DFT results

Q: What does r2SCAN-L give for Zn₄S₃O in P6₃mc (remark: doubtful: it includes the strain energy of another functional's geometry)?
A: The enthalpy of mixing ΔH_mix from the P63mc end members ZnO and ZnS is 45.00 meV atom⁻¹.